Compound	Space group	System	Functional	Density of electronic states g(E) within roughly 0.2 eV on either side of the Fermi level [states/eV per atom]
(110) tetragonal Ti4MoNi surface	No. 123	thickness t = 6.6 Å	r²SCAN	1.267